DFT results

Within r2SCAN+rVV10, the reaction Si-O + H2O → Si-OH + H-O of one molecule with one Si-O bond in B-doped silica glass with B/Si = 4/15 (simulated as Si₃₀B₈O₇₂) (at the TS for cleavage of one typical Si–O bond (length 1.62 Å, Si–O–Si angle 136°, Si center bound to 4 O, departing O to 2 Si)) (remark: the glass is a bond-switching model; the highest of 2 saddles) is found to have a distance from the attacked Si to the leaving O of 2.25 Å, a distance from the attacked Si to the molecule's O of 1.69 Å, a distance from the molecule's O to the transferred H of 1.98 Å and a distance from the leaving O to the transferred H of 0.97 Å.

Within r2SCAN+rVV10, the etch step CCl4(g) → CCl (on 4 Ta) + 3 Cl (each on 3 Ta) (CCl4 breaking its C-Cl bond) on Ta (110) surface, no adsorbates (1.23 nm^2 surface supercell) (remark: not checked against measurements) is found to have a reaction energy (from the separated reactants to the product) of -11.71 eV.